First-principles data

amorphous mixed oxide of indium, gallium and zinc in the atomic proportions 2:1:1, Ga atom (neighbours O at 1.82, 1.84 and 1.90 Å; H at 1.60 Å; nearest metal Ga at 3.06 Å; 1.6 Å from the defect) at an O vacancy holding one H (charge -1; as H on metal; the missing O was bonded to 2 In and 1 Ga; nearest metals In at 2.0 Å, In at 2.1 Å, Ga at 2.1 Å, Zn at 2.7 Å and Zn at 3.2 Å) by LAK on r2SCAN geometries (remark: such values missed their lab check; a learned potential made the glass; it may ionize in a larger cell; metals trap two of the electrons, and in HSE06 such forms are almost never as stable as charge +1) → quadrupole coupling C_Q of ⁷¹Ga -16.1 MHz, field-gradient asymmetry η 0.82
initially bare Rh(111), after adsorbing 8.0 N per nm², 0.75 nm² cell by rev-vdW-DF2//r2SCAN+rVV10 (remark: r2SCAN+rVV10 missed its lab check on level shifts; r2SCAN+rVV10's magnetism here may be an artefact) → work function 6.17 eV, change in work function from the unmodified surface 0.73 eV
gas-phase reaction SiCl(CH3)2(N(CH3)2) + HCl → SiCl2(CH3)(N(CH3)2) + CH4 by PW6B95-D3(BJ)//ωB97X-D3(BJ) (remark: the same calculation in ωB97M-V missed its lab check on activation energies) → activation enthalpy at 298 K (from separated reactants, singlet path) 143.2 kJ/mol
reaction NiO(iPr-dad)* → Ni(iPr-dad)* + O* on Ni(111), iPr-dad: 1,4-diisopropyl-1,4-diazabutadiene by harmonic transition-state theory on rev-vdW-DF2 (remark: this method missed its lab check on barriers; the saddle has no imaginary mode on a rigid slab) → log10 of the forward rate constant in s⁻¹ (200 °C) 8.0, log10 of the forward rate constant in s⁻¹ (300 °C) 8.9, log10 of the forward rate constant in s⁻¹ (400 °C) 9.5, log10 of the backward rate constant in s⁻¹ (300 °C, per site at unit coverages) 11.1
monoclinic HfO2 (P2_1/c), Ti(Hf)–Si(Hf) pair, charge -1, spin 1/2, about C1 symmetry, nucleus: Hf with 7 O at 2.06 to 2.24 Å, 3.34 Å from the atom with the most spin by HSE06 hybrid DFT → net spin on the atom (in its Voronoi cell) 0.001 electrons, net d spin on the atom (in its PAW sphere) 0.001 electrons
bixbyite In2O3, point defect Zn(In), indium site with C2 site symmetry, charge +3, 2 unpaired electrons, no scattering by free carriers, 1e20 defects per cm³, 300 K, RTA by r2SCAN + T-matrix and Boltzmann transport (remark: this method missed its lab check on dopants that give free carriers; the defect's scattering is probably a little low; leaves out scattering by the defect's spin or reorientation; rough, as an atom is too loosely held to be harmonic; sensitive to a small gap between the defect's levels) → phonon frequency (below which 50% of the heat is carried) 1.7 THz, phonon mean free path (below which 50% of the heat is carried) 62 nm
Si (Fd-3m), ordered alloy with nitrogen at a site fraction x = 1/16 on the silicon sublattice, cell formula Si15N, SG R3m, charge 0, shear plane (111), shear direction [11-2], other σij = 0 by r2SCAN meta-GGA (remark: the structure may change to another form before the highest stress; the cell distorts with no load, and only one orientation of that was followed) → strain normal to the plane (at 37.6% shear strain) -2.7 %
monoclinic O2Zr (P2_1/c), point defect N(O), charge +2, at a 3-fold site of O, C1 symmetry, local vibrational mode: the only one, mainly a stretch of O-N by HSE06 at r2SCAN's lattice (remark: its lab check passed, but had no case like this) → harmonic wavenumber 1067 cm-1
NV (P-6m2), vacancy-mediated Be diffusion, substitutional on the N site, paired with V_N by optB86b-vdW on r2SCAN geometries (remark: not checked against measurements; a structure wasn't relaxed in its final electronic state; activation energies built on it missed their lab check) → migration barrier (within the (001) plane) 3.07 eV, upper bound on the migration barrier (in all three dimensions) 3.93 eV, top of the highest hop in which the guest moves (above the lowest guest-vacancy pair) 2.05 eV
W (Pm-3n), Pd migration by the interstitial mechanism by PBEsol on r2SCAN geometries (remark: the same calculation in r2SCAN missed its lab check) → energy of the highest saddle above the substitutional guest 7.29 eV
the reaction Ir(CH3C(O)CHC(CH2)O)(acac)2* → Ir(acac)2* + CH3C(O)CHC(CH2)O* on Ir(100), acac: acetylacetonate by optB88-vdW//rev-vdW-DF2 (remark: this method puts whole depositions too far uphill) → reaction energy (each species adsorbed separately) -1.02 eV
defect complex of an oxygen vacancy and an added hydrogen atom near the a-HfO2/a-SiO2 heterointerface, 2.7 Å into the a-HfO2 from interface 1 by TASK (remark: one site in one model; shallow levels aren't counted; the passivant doesn't stay bonded at the defect; a nearby site is lower; a lower state of another sort isn't counted; includes a wider rearrangement of the stack) → stable charge with the Fermi level at the VBM of amorphous HfO2 3 e, stable charge with the Fermi level at the CBM of amorphous HfO2 -1 e